Simulation summary

We ran DFT-r2SCAN on tetragonal Mg$_4$MoRh$_5$ [P4/mmm] and found that its electronic density of states at the Fermi level N(E$_F$) is 0.53 per eV per atom.
We ran DFT-r2SCAN on Zr3Pd2Pt [P21/m] and found that its reflectivity for light of wavelength 450 nm is 43 %, its reflectivity for light of wavelength 550 nm is 51 %, its reflectivity for light of wavelength 633 nm is 56 % and its reflectivity for light of wavelength 650 nm is 56 %.
When NbNiRh2 [P4/mmm] is calculated with DFT-r2SCAN, the electronic density of states at the Fermi level N(E$_F$) is 0.40 per eV per atom.
When hexagonal Ru₃DyB₂ [P6/mmm] is calculated with DFT-r2SCAN, the ε″ (interband, 0.5 eV) is 58, the ε″ (interband, 0.75 eV) is 46, the ε″ (interband, 1 eV) is 52, the ε″ (interband, 1.25 eV) is 47, the ε″ (interband, 1.5 eV) is 20 and the ε″ (interband, 2 eV) is 14.
When tetragonal Y$_5$Te$_4$Se [I4/mmm] is calculated with r²SCAN+rVV10, the Y 4d PDOS at E$_F$ (states/eV/Y atom) is 0.74, the Te 5s PDOS at E$_F$ (states/eV/Te atom) is 0.007, the Te 5p PDOS at E$_F$ (states/eV/Te atom) is 0.089 and the Se 4p PDOS at E$_F$ (states/eV/Se atom) is 0.044.
We ran r²SCAN+rVV10 on hexagonal Cs$_3$TeSe [P$\bar{6}$] and found that its calculated direct band gap is 1.62 eV and its bandgap calculated with spin–orbit coupling (SOC) is 1.28 eV.
We ran DFT-r2SCAN on tetragonal ScZr$_2$Ga$_2$ [P4/mbm] and found that its magnetic polarization J is 0.12 T and its spin polarization P at the Fermi energy is 48 %.
We ran DFT-r2SCAN on orthorhombic Sc$_3$CoGa [Fmmm] and found that its electronic density of states at the Fermi level N(E$_F$) is 0.74 per eV per atom.
We ran DFT-r2SCAN on tetragonal Pd$_6$AlSe$_2$ [I4mm] and found that its ε′(633 nm) is -9.7 and its ε$_2$ at 633 nm is 24.
When Y2Ir3CuGa4 [P-4m2] is calculated with DFT-r2SCAN, the reflectivity for light of wavelength 450 nm is 54 %, the reflectivity for light of wavelength 550 nm is 49 %, the reflectivity for light of wavelength 633 nm is 59 % and the reflectivity for light of wavelength 650 nm is 60 %.
When triclinic Co$_4$Si [P$\bar{1}$] is calculated with DFT-r2SCAN, the magnetic polarization J is 1.35 T and the spin polarization P at the Fermi energy is -56 %.
When rhombohedral Sc$_4$Pd$_2$Cu [R$\bar{3}$m] is calculated with DFT-r2SCAN, the volume-normalized absorption cross section of a small nanosphere in water (400–700 nm) is 26 μm²/μm³ and the volume-normalized absorption cross section of a small nanosphere in water (700–1350 nm) is 7.4 μm²/μm³.